First-principles data

3C-SiC (F-43m) with Sn on 3.12% of the C sites (1.5×10²¹ cm⁻³) (periodic array of neutral dopants, at the undoped r2SCAN lattice, no spin-orbit coupling) was studied in TASK on r2SCAN geometries (remark: not checked against measurements; the valence band edge is ill-defined), where its calculated mean energy of the Sn p level in the gap (above the valence band edge) equals 0.79 eV, its calculated bottom of the Sn p level in the gap (above the valence band edge) equals 0.40 eV, its calculated top of the Sn p level in the gap (above the valence band edge) equals 1.08 eV, its filling of the Sn p level in the gap equals 100 % and its share on Sn of the Sn p level in the gap equals 33 %. Sn-doped 3C-SiC (F-43m) with 3.7% of the C sites substituted (1.8×10²¹ cm⁻³) (regularly spaced neutral dopants, constrained to the pristine r2SCAN cell, no SO coupling) was studied in TASK on r2SCAN geometries (remark: not checked against measurements; the valence band edge is ill-defined), where its calculated mean energy of the Sn p level in the gap (above the valence band edge) equals 0.90 eV, its calculated bottom of the Sn p level in the gap (above the valence band edge) equals -0.14 eV, its calculated top of the Sn p level in the gap (above the valence band edge) equals 1.58 eV, its filling of the Sn p level in the gap equals 100 % and its share on Sn of the Sn p level in the gap equals 34 %.